crystal	symmetry	case	theory	density of states within about 0.2 eV of the Fermi level [states/eV per atom]
(0001)-oriented ScZn3 surface	P63/mmc	4.3 Å film	PBE	1.074